DFT results

Experimentally, Co3O4 (Fd-3m) has a density of 6.07 g/cm³ (spinel) and a = 8.11 Å (spinel). With GGA-PBE, we obtain for spinel cobalt(II,III) oxide (remark: not the ground state) a mass density of 6.019 g/cm^3, an average nearest-neighbor distance of 1.928 angstrom, a length of lattice vector a of 8.100 angstrom and a mean first-shell distance ⟨R⟩ for the Co site of 1.929 angstrom.
Calculations on CrPbO4 (Cmmm) with MACE-MPA-0 (machine-learned potential) yield a lowest Γ-point phonon frequency excluding acoustic modes (imaginary reported as negative) of 70.07 cm^-1.
Calculations on tetragonal RuFe2Ni intermetallic (P4/mmm, No. 123) with GGA-PBEsol yield a lowest Γ-point phonon frequency excluding acoustic modes (imaginary reported as negative) of 173.2 cm^-1.
Calculations on rutile-type zirconia ((100) in-plane biaxial strain of -2.4%) with r2SCAN meta-GGA yield an energy relative to the unstrained structure of 14.31 meV per atom and an average of the two in-plane principal stresses (tension taken as positive) of -7.226 GPa.
Calculations on monoclinic Co2SbAsS2 (P21, No. 4) with PET-MAD-S 1.6 (machine-learned potential) yield a volume per atom of 16 Å3/atom.
Calculations on tetragonal ordered Cd0.5Zn0.5S (P-4m2, No. 115) with Stillinger-Weber (force field) yield a volume per atom of 22 Å3/atom.
Calculations on rhombohedral Li2TaAsO6 (R-3, No. 148) with MACE-MPA-0+D3(BJ) (machine-learned potential) yield a lowest Γ-point phonon frequency excluding acoustic modes (imaginary reported as negative) of -78.74 cm^-1.
Calculations on rhombohedral CoNi2Pd2 intermetallic (R3m, No. 160) (using the CoNi2Cu2 cell parameters) with GGA-PBEsol yield an average nearest-neighbor distance of 2.413 angstrom and an avg. NN distance at the Pd site (12 neighbors) of 2.493 angstrom.
Calculations on a two-dimensional structure of germanium monoxide (GeO) with HSE06 hybrid DFT yield a conduction band minimum below the vacuum level of 3.0 eV.
With PET-OMAD-S+D3(BJ) (machine-learned potential), we obtain for monoclinic WMoS2Se2 (Cm, No. 8) a volume per atom of 18 Å3/atom.
Calculations on monoclinic ordered Sn0.5Si0.5O2 (C2, No. 5) with GGA-PBE yield a hole conductivity effective mass (directional harmonic mean) of 2.040 mₑ.
Calculations on monoclinic TaSbS5 (Pm, No. 6) with GGA-PBE (remark: doubtful) yield an electron effective mass m* of 0.55 mₑ.
With GGA-PBEsol, we obtain for Rb2AuCuO2 (C2/m) a ΔH_f of -0.9 eV/atom.
Calculations on tetragonal indium gallium aluminum nitride (InGa6AlN8) (P-42m, No. 111) ((001) in-plane biaxial strain of -2.4%) with GGA-PBE yield a calculated minimum vertical band gap of 1.449 eV.
When CeO2 (Fm-3m) is measured, the electronic permittivity is 5.31 (fluorite). Calculations on ceria (CeO2) (Fm-3m, No. 225) with r2SCAN meta-GGA yield a lowest Γ-point phonon frequency excluding acoustic modes (imaginary reported as negative) of 267.5 cm^-1 and an ε_∞ (isotropic average) of 6.936.
With GGA-PBEsol, we obtain for monoclinic ordered PdGe0.5Si0.5 (P21/m, No. 11) a length of lattice vector a of 5.627 angstrom, a lattice parameter b of 3.496 angstrom, a lattice parameter c of 6.182 angstrom, a mass density of 8.563 g/cm^3, an average nearest-neighbor distance of 2.450 angstrom and a β (conventional cell) of 90.04 deg.
With PBE0, we obtain for rhombohedral indium scandium oxide (InScO3) (R3c, No. 161) (using the InAlO3 cell parameters) a calculated energy band gap of 6.0 eV.
Calculations on trigonal Ta3Nb3C2B4 (P-3m1, No. 164) with MACE-MPA-0 (machine-learned potential) yield a modulus of rigidity (Hill average) of 188.5 GPa, a Young's modulus (Voigt–Reuss–Hill average) of 469.8 GPa, an elastic tensor component C11 of 541.2 GPa, an elastic tensor component C12 of 174.0 GPa, an elastic tensor component C13 of 205.8 GPa and an elastic tensor component C33 of 525.3 GPa.
Calculations on tetragonal Sb2RuCoO6 (P4mm, No. 99) (P = 4 GPa) with rev-vdW-DF2 yield a change in cell volume of -9.989 %.
Calculations on monoclinic lithium indium tungstate (LiInW2O8) (P2, No. 3) with PBE+U (remark: doubtful) yield a hole conductivity effective mass (directional harmonic mean) of 2.851 mₑ.
Calculations on orthorhombic ordered Sn0.5Si0.5S2 (Fmm2, No. 42) with GGA-PBE yield a mass density of 2.550 g/cm^3, an average nearest-neighbor distance of 2.234 angstrom, a length of lattice vector a of 15.25 angstrom, a lattice parameter b of 15.28 angstrom, a lattice parameter c of 6.151 angstrom and a mean first-shell distance ⟨R⟩ for the S site of 2.245 angstrom.
Calculations on trigonal platinum diphosphide (PtP2) (P-3m1, No. 164) with PBE+D3(BJ) yield a ΔH_f of -0.3 eV/atom.
Calculations on Sn7Ge (P-43m) with GGA-PBE yield a mass density of 5.389 g/cm^3, an average nearest-neighbor distance of 2.782 angstrom, a length of lattice vector a of 6.530 angstrom and an avg. NN distance at the Sn site (4 neighbors) of 2.842 angstrom.
With GFN1-xTB (tight binding), we obtain for hexagonal niobium tungsten sulfide (NbWS4) (P-6m2, No. 187) (+2% [11-20] uniaxial strain) a volume per atom of 17 Å3/atom.